r2SCAN-L gives CHf₂N₃Zr₂ in P4/mmm, No. 123 a density of states within about 0.2 eV of the Fermi level of 0.281 states/eV per atom.
v2-sregTM gives B2 rhodium aluminide in Pm3̄m, No. 221 (uniaxially strained by +1% along [110]) a density of states within about 0.2 eV of the Fermi level of 0.283 states/eV per atom and a mean Fermi velocity of 5.472 10⁵ m/s.
r2SCAN gives RuAuZn2 in P4/mmm a density of states within about 0.2 eV of the Fermi level of 0.358 states/eV per atom, a mean Fermi velocity of 5.714 10⁵ m/s, a Drude plasma energy (mean over directions) of 5.120 eV, a Drude plasma energy (in the basal plane) of 5.568 eV, a Drude plasma energy (along c) of 4.079 eV and a resistivity times mean free path, ρλ (mean over directions) of 12.15 10⁻¹⁶ Ω m².
HSE06 predicts that CuGa₂La in R3̄m, No. 166 (keeping the LaAuGa₂ lattice) has a density of states within about 0.2 eV of the Fermi level of 0.378 states/eV per atom and a mean Fermi velocity of 6.429 10⁵ m/s.